First-principles data

We ran r2SCAN+SOC on Mg3Hf3Zr (space group P63/m) and found that its density of states within about 0.4 eV of the Fermi energy is 0.806 states/eV per atom.
We ran DFT-PBEsol on HfZr5NbN7 (space group R3m) and found that its density of states within about 0.4 eV of the Fermi energy is 0.332 states/eV per atom.
We ran rev-vdW-DF2 on the (110) surface of Sr3In2As4 (space group C2/m) (12.1 Å film) and found that its conduction band minimum below the vacuum level is 3.1 eV.
We ran DFT-PBEsol on an In-on-Au substitution in HfZr2PtAu2Al3 (space group Amm2) (substitution level 1/8) and found that its substitution energy E_sub is 1.2 eV.
When the (110) facet of Hf5NbRu4 (space group P4/mmm) (9.1 Å thick layer) is calculated with optB88-vdW, the density of states within about 0.2 eV of the Fermi energy is 0.671 states/eV per atom.
We ran EAM (force field) on the (100) facet of Ag4Al5 (space group I4/mmm) (17.1 Å thick layer) and found that its surface energy is 1.1 J/m².
We ran DFT-HSE06 on the (100) facet of Zr2AuAg (space group I4/mmm) (4.2 Å thick layer) (remark: doubtful) and found that its density of states within about 0.2 eV of the Fermi energy is 0.668 states/eV per atom.
We ran PET-OMat-S (machine-learned potential) on BaEuH2Cl2 (space group Imma) and found that its bulk modulus is 35 GPa.
When Hf4ZrTiN4O6 (space group Cm) is calculated with DFT-r2SCAN, the electron effective mass is 1.66 m₀.
We ran OFR2 on the (101) facet of CoNi4Si10 (space group I4/m) (9.1 Å thick layer) and found that its vacuum work function is 4.9 eV.
We ran DFT-r2SCAN on C substituting for N (next to 3 Mo and 3 Zr) in ZrMoN2 (space group Pnma) (1 in 16) and found that its density of states within about 0.4 eV of the Fermi energy is 0.268 states/eV per atom.
We ran SCAN+rVV10 on the (101) facet of Ti3Mo2Al (space group P4/mmm) (12.1 Å thick layer) and found that its density of states within about 0.2 eV of the Fermi energy is 1.000 states/eV per atom.